monoclinic ZrSnS2Se2 (C2), +1.5% uniaxial strain along [010] | DFT (PBEsol) (remark: doubtful: it relaxed to a cell whose proportions differ from the given one's by over 8%) | calculated band gap: 0.9 eV